DFT results

Within vdW-DF, the (100) surface of Al5N3As2 (space group I-4m2) (5.3 Å thick film) is found to have a DOS within ~0.2 eV of EF of 0.102 states/eV per atom.